First-principles data

4H-SiC(0001), with one H on each top Si atom, etch step (*C)3SiH + H(g) → (*C)2SiH2 + *C• (H• breaking the Si-C back bond, from the Si side), 0.98 nm² cell by r2SCAN+rVV10 (remark: on the hexagonally stacked one of this polytype's two terraces) => Si-H distance at the transition state (a bond that the reaction forms) 1.54 Å, scissile Si–C bond length in the transition structure 2.32 Å, transition-state imaginary frequency ν‡ (lower limit) 253 cm⁻¹
α-quartz silicon(IV) oxide in P3221, No. 154, Al–B complex (Al_{Si}–B_{Si}), charge -1, spin 1/2, about C1 symmetry, nucleus: Si with 4 O at 1.59 to 1.63 Å, 3.24 Å from the atom with the most spin by PBEsol on HSE06 geometries (remark: HSE06, which gave the structure, may spread the hole too far; the isotropic part lacks core polarization) => isotropic hyperfine interaction with the ²⁹Si nucleus 2.72 MHz, anisotropic HF interaction constant b for ²⁹Si (defined by A∥ = a + 2b) -0.44 MHz
rutile-structured TiO2 with Ti-site Zr substitution (1 in 8 f.u.), C2/m phase, (110) film, biaxial strain of 0% by r2SCAN+rVV10 (remark: not checked against measurements; for one orientation of the dopants) => O contribution to the valence band maximum 0.98, fraction of Ti character at the bottom of the conduction band 0.95
Al* + TaI5* → AlI* + TaI4* on Al-terminated Al3Ta(110) by r2SCAN+rVV10//rev-vdW-DF2 (remark: this method puts whole depositions too far uphill; the surface itself rearranges) => reaction energy E_rxn, non-interacting separate adsorbates -0.89 eV
aqueous-phase scission of the gallium–arsenic bond in Ga(OH)2(H2O)-AsH2 (a molecular model for GaAs) by HF, 3 added explicit waters, c(etchant) = 1 mol/L, via initial addition of the new group to the metal by DLPNO-CCSD(T)/CBS//B3LYP-D4 plus ωB97M-V/SMD solvation (remark: this method missed its lab check; includes the metal's uptake of water; the metal may hold too few waters) => G_rel of the reactant complex (RC) at 25 °C, with the infinitely separated reactants set to zero 3.1 kJ/mol, ΔG_TS1 relative to the sum of the isolated reactants (Ga–F bond making, T = 25 °C) 46.6 kJ/mol, relative Gibbs energy of intermediate 1 (bond intact, new group other than H2O on the metal center, 25 °C, separated reactants = 0) -21.5 kJ/mol, ΔG(separated reactants → TS2) at 25 °C (H transfer) 65.1 kJ/mol, Gibbs free energy of the second intermediate (bond intact, new non-water ligand on the metal) relative to the separated reactants at 25 °C 14.2 kJ/mol, G_rel of the 3rd TS (Ga-As bond-breaking step, T = 25 °C, zero at isolated reactants) 12.4 kJ/mol
tetragonal P42/nmc Hf0.5Zr0.5O2 with Ga and V substituting 9.38% and 9.38% of the cations, respectively, 0 GPa, Hf13Zr13Ga3V3O64 quasirandom supercell, single configuration by r2SCAN+rVV10 (remark: the tetragonal cell is distorted, and is tetragonal only on average) => Born effective charge Z* of Ga (average) 3.33 e, Born effective charge Z* of Hf (average) 5.28 e, Born effective charge Z* of Zr (average) 5.40 e, Born effective charge Z* of V (average) 5.39 e, Born effective charge Z* of O (average) -2.58 e
unfunctionalized a-InGaZnO4, reaction AlMe3 → AlMe2* + Me* (dissociative adsorption), simulation cell of area 1.16 nm² by rev-vdW-DF2//r2SCAN+rVV10 (remark: not checked against measurements; one patch of a glass that a learned potential made) => pre-reaction adsorption energy (negative = energetically favorable) -2.09 eV, reaction energy ΔE (separated reactants → product) -2.95 eV, reaction energy (from the separated reactants to the product, at the best site found) -3.56 eV
amorphous InGaZnO_x (In/Ga/Zn molar ratio 5/1/6), O atom (neighbours Zn at 1.94 Å (which has 4 O), Zn at 1.96 Å (4 O), Zn at 1.96 Å (4 O), In at 2.28 Å (6 O); 3.84 Å from the defect) at an O vacancy holding one H (charge +1; as H on metal; the missing O was bonded to 2 In and 2 Zn; nearest metals Zn at 2.0 Å, In at 2.2 Å, Zn at 2.2 Å, In at 2.3 Å and Ga at 3.7 Å) by HSE06 on r2SCAN geometries (remark: such values missed their lab check; a learned potential made the glass) => NQCC C_Q for ¹⁷O 1.54 MHz, electric-field-gradient (EFG) asymmetry η 0.69
vapor-phase elimination of atomic Br from SeBr3 to give SeBr2 by ωB97M-V//ωB97X-D3(BJ) (remark: not checked against measurements) => D_0 0.54 eV
oxygen vacancy near the a-ZrO2/a-SiO2 interface, 0.8 Å into the amorphous SiO2 from interface 1, total charge +1, reaction: H in the O vacancy → the vacancy + H on a nearby anion by r2SCAN + transition-state theory with a kT/h prefactor (remark: one path at one site in one model; not checked against measurements) => common logarithm of the forward rate coefficient in s⁻¹, with zero-point correction, at 125 °C 0.3, common logarithm of the forward rate coefficient in s⁻¹, with zero-point correction, at 400 °C 5.7, zero-point-corrected log10 of the reverse reaction rate in s⁻¹ at 125 °C -6.0, zero-point-corrected log10 of the reverse reaction rate in s⁻¹ at 400 °C 2.0
OH- and NH-terminated β-Si3N4(0001) (6.0 OH/nm², 6.0 NH/nm²), MoCl5 adsorbed on a full inhibitor layer of (dimethylamino)trimethylsilane (bound by SiMe3(NMe2) + H* → SiC3H9* + C2H7N; 2.0 per nm²), less one molecule per cell,, supercell area of 1.50 nm² by transition-state theory on rev-vdW-DF2//r2SCAN+rVV10 (remark: not checked against measurements; the slab has a lower form; with estimated vibrations) => molecular desorption activation energy from the local Arrhenius slope at 400 °C 1.15 eV, lg(k_des/s⁻¹), molecular desorption, T = 250 °C 6.5, lg(k_des/s⁻¹), molecular desorption, T = 400 °C 9.0, lg(k_des/s⁻¹), molecular desorption, T = 550 °C 10.5
gas-phase dissociative ionization e⁻ + HfCl3(OiPr) → HfCl3⁺ + OiPr + 2 e⁻ by r2SCAN-D4//ωB97X-D3(BJ) (remark: not checked against measurements) => thermodynamic energy threshold E_thr at 0 K 13.08 eV